DFT results

1. film of bcc Mo (110) on cubic TiC (100), coincidence cell 2: r²SCAN+rVV10 work of separation 4.26 J/m², shortest distance across 2.14 Å, contact potential 0.0393 eV
2. film of hexagonal WS2 (0001) on trigonal CaMg2N2 (0001), coincidence cell 2: r²SCAN+rVV10 work of separation 0.507 J/m², shortest distance across 2.75 Å, interface dipole 0.952 eV